| Crystal | Case | Functional | Remark | Quadrupole coupling constant C_Q of ¹¹⁵In [MHz] |
|---|---|---|---|---|
| InGaZnO4 (amorphous, quench rate = 270 K/ps) | In atom (bonded to 6 O; 3.76 Å from the defect) at an O vacancy holding one H (charge +1; as H on metal; the missing O was bonded to 2 In and 2 Zn; nearest metals In at 1.9 Å, In at 2.4 Å, Zn at 2.8 Å, Zn at 2.8 Å and Zn at 3.0 Å) | HSE06 on r2SCAN geometries | such values missed their lab check, which had only other elements; a learned potential made the glass; the sign means little, as η is near 1 | 244 |